First-principles data

DFT (r2SCAN) run on low quartz (silicon(IV) oxide), carbon on the oxygen site adjacent to germanium on the silicon site, in its lowest form at each charge (remark: the supercell may bias an open shell's anisotropy; not checked against measurements) finished: lowest principal value of the elastic dipole (positive if it expands the crystal) (charge 0) = -0.2 eV, middle principal value of the elastic dipole (positive if it expands the crystal) (charge 0) = 1.6 eV, highest principal value of the elastic dipole (positive if it expands the crystal) (charge 0) = 8.4 eV
hybrid DFT (HSE06) run on o-hafnium(IV) oxide (Pca2_1, orthorhombic), lanthanum on the hafnium site adjacent to nitrogen on the oxygen site, in its lowest form at each charge (remark: the supercell may bias an open shell's anisotropy; not checked against measurements) finished: lowest principal value of the elastic dipole (positive if it expands the crystal) (charge +1, Fermi level at the valence band top) = 17.1 eV, middle principal value of the elastic dipole (positive if it expands the crystal) (charge +1, Fermi level at the valence band top) = 22.2 eV, highest principal value of the elastic dipole (positive if it expands the crystal) (charge +1, Fermi level at the valence band top) = 26.1 eV